Computed values

We ran DFT (LDA) on hexagonal Al3Ni2La [No. 191] and found that its density of electronic states g(E) within roughly 0.4 eV on either side of the Fermi level is 0.640 states/eV per atom.

We ran AM05 on Au substituting for Ag (site 2 of 3) in Ca4MgAg3 [P4/mmm] (1 in 12) and found that its density of electronic states g(E) within roughly 0.4 eV on either side of the Fermi level is 0.734 states/eV per atom.

When a Br atom occupying a S lattice site (6-fold site) in hexagonal Nb3S4 [No. 176] (1 of 16 replaced) is calculated with rSCAN, the density of electronic states g(E) within roughly 0.4 eV on either side of the Fermi level is 0.400 states/eV per atom.

When Sr3OsO6 [P-1] is calculated with DFT-PBEsol, the density of electronic states g(E) within roughly 0.4 eV on either side of the Fermi level is 0.390 states/eV per atom, the spin polarisation in the vicinity of the Fermi level is 64.83 % and the maximum local spin moment is 0.975 μB.

When a neutral vacancy on the W sublattice (next to 2 Ta and 6 W) in tetragonal W8Ta [No. 139] (27 atoms per supercell) is calculated with DFT-PBEsol (remark: doubtful), the density of electronic states g(E) within roughly 0.4 eV on either side of the Fermi level is 0.548 states/eV per atom.

When a neutral Mn self-interstitial in tetragonal MnAg2GeTe4 [No. 121] (32 atoms per supercell) is calculated with DFT-PBEsol, the density of electronic states g(E) within roughly 0.4 eV on either side of the Fermi level is 0.338 states/eV per atom, the spin polarisation in the vicinity of the Fermi level is 20.41 %, the net spin magnetisation per cell is 21.32 μB and the maximum local spin moment is 4.101 μB.

We ran DFT-r2SCAN on a neutral vacancy on the Ni sublattice (site 3 of 7) in orthorhombic Ni14PdCo [No. 38] (48 atoms per supercell) and found that its density of electronic states g(E) within roughly 0.4 eV on either side of the Fermi level is 1.125 states/eV per atom, its spin polarisation in the vicinity of the Fermi level is -73.92 % and its maximum local spin moment is 2.105 μB.

When a Co atom occupying a Ni lattice site (next to 8 Cu and 2 Ni) in triclinic Cu9Ni3Y [No. 2] (1 of 6 replaced) is calculated with r2SCAN+rVV10, the density of electronic states g(E) within roughly 0.4 eV on either side of the Fermi level is 0.488 states/eV per atom, the spin polarisation in the vicinity of the Fermi level is -11.44 %, the net spin magnetisation per cell is 2.065 μB and the maximum local spin moment is 1.726 μB.

When monoclinic Au4Y [No. 12] is calculated with OFR2, the density of electronic states g(E) within roughly 0.4 eV on either side of the Fermi level is 0.279 states/eV per atom.

We ran HISS on γ-pentaniobium trisilicide and found that its density of electronic states g(E) within roughly 0.4 eV on either side of the Fermi level is 0.461 states/eV per atom.

We ran HSE12s on a Cd atom occupying an Al lattice site in trigonal Al3CuY3Si2 [No. 157] (1 of 9 replaced) and found that its density of electronic states g(E) within roughly 0.4 eV on either side of the Fermi level is 0.350 states/eV per atom.

We ran mBEEF on Pd20Te7 [R-3] and found that its density of electronic states g(E) within roughly 0.4 eV on either side of the Fermi level is 0.435 states/eV per atom.

We ran r2SCAN+SOC on hexagonal Sn2In3IrLa3 [No. 189] and found that its density of electronic states g(E) within roughly 0.4 eV on either side of the Fermi level is 0.371 states/eV per atom.

When a Bi atom occupying a Sb lattice site (4-fold site) in tetragonal Pd4Sr2PSb3 [No. 115] (1 of 12 replaced) is calculated with DFT-r2SCAN, the density of electronic states g(E) within roughly 0.4 eV on either side of the Fermi level is 0.458 states/eV per atom.

We ran DFT-HSE06 on a Ni atom occupying a Rh lattice site in rhombohedral CoRhLa6 [No. 148] (1 of 4 replaced) and found that its density of electronic states g(E) within roughly 0.4 eV on either side of the Fermi level is 0.908 states/eV per atom.

We ran DFT-PBEsol on a neutral vacancy on the Tb sublattice in hexagonal Co3TbB2 [No. 191] (36 atoms per supercell) and found that its density of electronic states g(E) within roughly 0.4 eV on either side of the Fermi level is 1.341 states/eV per atom, its spin polarisation in the vicinity of the Fermi level is -56.10 %, its net spin magnetisation per cell is 32.52 μB and its maximum local spin moment is 6.006 μB.

When neutral S on the Pt site (next to 5 Se and 1 Te) in monoclinic Pt4SSe4Te3 [No. 8] (24 atoms per supercell) is calculated with DFT-r2SCAN, the density of electronic states g(E) within roughly 0.4 eV on either side of the Fermi level is 0.257 states/eV per atom.

We ran r2SCAN+SOC on orthorhombic AlGaNAs [No. 17] and found that its density of electronic states g(E) within roughly 0.4 eV on either side of the Fermi level is 0.144 states/eV per atom.

We ran DFT-PBEsol on a neutral Cu interstitial in Cd2SnSiAs4 [I-42m] (32-atom cell) and found that its density of electronic states g(E) within roughly 0.4 eV on either side of the Fermi level is 0.149 states/eV per atom.

When an Au atom occupying a Cu lattice site in tetragonal CuPt6W [No. 123] (1 of 4 replaced) is calculated with OFR2, the density of electronic states g(E) within roughly 0.4 eV on either side of the Fermi level is 0.732 states/eV per atom.

We ran DFT-r2SCAN on a neutral vacancy on the Y sublattice in cubic ScY3O [No. 221] (35 atoms per supercell) and found that its density of electronic states g(E) within roughly 0.4 eV on either side of the Fermi level is 1.167 states/eV per atom.

When a B atom occupying a N lattice site (next to 6 Mo) in trigonal CrMo2NbN4 [No. 156] (1 of 16 replaced) is calculated with MS0, the density of electronic states g(E) within roughly 0.4 eV on either side of the Fermi level is 0.488 states/eV per atom.

We ran DFT-r2SCAN on rhombohedral Hf2Mg3 [No. 166] and found that its density of electronic states g(E) within roughly 0.4 eV on either side of the Fermi level is 0.581 states/eV per atom.

We ran DFT-r2SCAN on a neutral H interstitial defect in orthorhombic NbTi2Si6 [No. 21] (36 atoms per supercell) and found that its density of electronic states g(E) within roughly 0.4 eV on either side of the Fermi level is 0.278 states/eV per atom.